InGaZnO₄ in a low-density amorphous state at 5.24 g/cm³, O atom (bonded to 2 Ga and 1 Zn at 1.85 to 1.99 Å), defect-free, quenched sample 8 by LAK on r2SCAN geometries (remark: such values missed their lab check; a learned potential made the glass) -> ¹⁷O QCC (C_Q) 3.72 MHz